1. Sc3Ir (Cmcm): r²SCAN unscreened plasma energy of free electrons 2.50 eV, least unscreened plasma energy over polarisations 1.62 eV, lowest plasmon 13.19 eV, plasmonic quality −ε1/ε2 at 633 nm 0.02, sunlight absorbed by an opaque piece 45 %, daylight through a 10 nm film 28 %
2. AgMnSe2 (P-3m1): r²SCAN unscreened plasma energy of free electrons 2.86 eV, least unscreened plasma energy over polarisations 2.48 eV, lowest plasmon 17.25 eV, sunlight absorbed by an opaque piece 58 %, daylight through a 10 nm film 60 %, width of hyperbolic range 0.00 eV
3. ScZr2Cu2 (P4/mbm): r²SCAN unscreened plasma energy of free electrons 2.41 eV, least unscreened plasma energy over polarisations 2.19 eV, lowest plasmon 7.31 eV, plasmonic quality −ε1/ε2 at 633 nm 0.39, sunlight absorbed by an opaque piece 40 %, daylight through a 10 nm film 38 %
4. Ba2Rh6SnAs (R-3): r²SCAN unscreened plasma energy of free electrons 2.51 eV, least unscreened plasma energy over polarisations 1.70 eV, lowest plasmon 10.60 eV, plasmonic quality −ε1/ε2 at 633 nm 0.06, sunlight absorbed by an opaque piece 43 %, daylight through a 10 nm film 23 %